Compound	Case	Theory	Remark	Energy measured from the monoclinic (P21/c) bulk and a reservoir of free H$_{2}$O at 0 K [meV per cation]	E$_{rel}$ of the parent crystal (reference: bulk monoclinic P21/c) [meV per cation]
substrate-free Hf$_{0.5}$Zr$_{0.5}$O$_{2}$ film 8 cation layers thick, cut parallel to the (201) plane of the antipolar Pbca crystal	indexed on a 10.0 × 5.2 × 5.1 Å cell, Hf and Zr in alternate planes, with 6 H2O taken up on each face per 75 Å² cell	r2SCAN on r2SCAN+rVV10 geometries	not checked against measurements	2.8	40.9